DFT results

## CdMgO4V (No. 8)
optB86b-vdW+U results
remark: doubtful: it includes the strain energy of another functional's geometry
mixing energy relative to Mg2VO4 and Cd2VO4 in the C2/m structure: 15.31 meV/atom